Computed values

Task: estimate the r2SCAN on HSE06 geometries result for a substitutional Pt impurity in diamond cubic silicon in #227 (charge +1, spin 1/2, about C3v symmetry, nucleus: Si with 4 Si at 2.35 to 2.37 Å, 6.04 Å from the atom with the most spin, mean of 3 alike).
Answer: net spin on the atom (in its Voronoi cell) 0.038 electrons

Q: What does PBEsol on HSE06 geometries give for a pair made of N substituting for C and F substituting for C in 4H-silicon carbide in #186 (4H polytype, charge +1, spin 1/2, on the hexagonal site of C and the quasi-cubic site of C, about C1 symmetry, nucleus: Si with 3 C at 1.87 to 1.98 Å, 3.21 Å from the atom with the most spin) (remark: this charge is never the stable one)?
A: The net spin on the atom (in its Voronoi cell) is 0.100 electrons.

Q: What does r2SCAN on HSE06 geometries give for a pair made of a Si vacancy and P substituting for Ge in zinc-blende SiGe (an ordered alloy, charge -1, spin 1, about C3v symmetry, nucleus: Si with 4 Ge at 2.40 Å, 6.17 Å from the atom with the most spin, mean of 3 alike) (remark: the ground state is unsure)?
A: The net spin on the atom (in its Voronoi cell) is 0.012 electrons.

Q: What does PBEsol on HSE06 geometries give for S substituting for O in alpha-quartz silicon dioxide (charge +1, spin 1/2, about C1 symmetry, nucleus: Si with 3 O at 1.58 to 1.59 Å and 1 S at 2.17 Å, 2.17 Å from the atom with the most spin, mean of 2 alike)?
A: The net spin on the atom (in its Voronoi cell) is -0.002 electrons.

Q: What does PBEsol on HSE06 geometries give for Cr on Si's site in beta-Si3N4 in P63/m (charge -2, spin 2, about Cs symmetry, nucleus: Cr with 4 N at 1.94 to 2.00 Å, part of the defect and with the most spin)?
A: The net spin on the atom (in its Voronoi cell) is 3.300 electrons.

Q: What does r2SCAN on HSE06 geometries give for a pair made of the F interstitial and N substituting for O in m-hafnium dioxide (charge -1, spin 1/2, on the O site with 3 Hf at a mean 2.08 Å, about C1 symmetry, nucleus: Hf with 6 O at 2.04 to 2.27 Å and 1 N at 2.15 Å, 2.15 Å from the atom with the most spin) (remark: this charge is never the stable one)?
A: The net spin on the atom (in its Voronoi cell) is -0.008 electrons.

Q: What does r2SCAN on HSE06 geometries give for a Mg vacancy in B1 magnesia (charge 0, spin 1, about D4h symmetry, nucleus: O with 5 Mg at 2.01 to 2.06 Å, 3.05 Å from the atom with the most spin, mean of 4 alike) (remark: HSE06, which gave the structure, may spread the hole too far)?
A: The net spin on the atom (in its Voronoi cell) is 0.084 electrons.

Task: estimate the r2SCAN on HSE06 geometries result for an O antisite on the N site in sinoite (disilicon dinitride oxide) (charge -2, spin 1/2, about C1 symmetry, nucleus: Si with 2 O at 1.71 to 1.75 Å and 2 N at 1.75 to 1.81 Å, 2.83 Å from the atom with the most spin) (remark: this charge is never the stable one).
Answer: net spin on the atom (in its Voronoi cell) 0.188 electrons

Task: estimate the DD-PBE0 on HSE06 geometries result for a pair made of the H interstitial and Si substituting for Al in alpha-aluminium oxide in #167 (charge -1, spin 1/2, about C3 symmetry, nucleus: Si with 1 H at 1.41 Å and 3 O at 1.80 Å, part of the defect and with the most spin).
Answer: net spin on the atom (in its Voronoi cell) 0.559 electrons

Task: estimate the r2SCAN on HSE06 geometries result for P on O's site in beta-Ga2O3 in C2/m (charge +2, spin 1/2, on the O site with 3 Ga at a mean 1.91 Å, about C1 symmetry, nucleus: P with 1 O at 1.64 Å and 2 Ga at 2.24 to 2.38 Å, part of the defect and with the most spin) (remark: this charge is never the stable one).
Answer: net spin on the atom (in its Voronoi cell) 0.575 electrons

Q: What does HSE give for an As interstitial in zinc-blende gallium(III) arsenide (charge 0, spin 1/2, about Cs symmetry, nucleus: Ga with 5 As at 2.44 to 2.72 Å, 2.72 Å from the atom with the most spin, mean of 2 alike)?
A: The net spin on the atom (in its Voronoi cell) is 0.012 electrons, the net s spin on the atom (in its PAW sphere) is -0.006 electrons, the net p spin on the atom (in its PAW sphere) is -0.016 electrons and the net d spin on the atom (in its PAW sphere) is 0.022 electrons.

Q: What does DD-PBE0 on HSE06 geometries give for a pair made of an O vacancy and F substituting for O in monoclinic zirconium oxide (charge 0, spin 1/2, on the O site with 4 Zr at a mean 2.21 Å and the O site with 3 Zr at a mean 2.09 Å, about C1 symmetry, nucleus: Zr with 6 O at 2.04 to 2.31 Å, 3.33 Å from the atom with the most spin)?
A: The net spin on the atom (in its Voronoi cell) is 0.056 electrons.

Q: What does PBEsol on HSE06 geometries give for a Si antisite on the Hf site in zircon-type hafnium orthosilicate (charge +1, spin 1/2, about C1 symmetry, nucleus: Hf with 8 O at 2.06 to 2.52 Å, 2.15 Å from the atom with the most spin) (remark: a lower, rearranged state exists)?
A: The net spin on the atom (in its Voronoi cell) is -0.007 electrons.